Computed values

Hg4S3Te (space group Pmn2_1, no. 31) by HISS -> cell volume per atom 27 Å³/atom
TaRu5Al4 (space group P4/mmm) by r²SCAN -> average DOS within approximately ±0.2 eV of the Fermi level 0.564 states/eV per atom
stannite Cu2GeSe4Zn (space group I-42m, no. 121) by HSE06 -> theoretical band gap 0.9 eV [measured: Cu2GeSe4Zn (tetragonal): band gap = 1.63 eV]
Hf2MgZn (space group P4mm, no. 99) by r2SCAN+SOC -> average DOS within approximately ±0.2 eV of the Fermi level 0.611 states/eV per atom, average vF 4.146 10⁵ m/s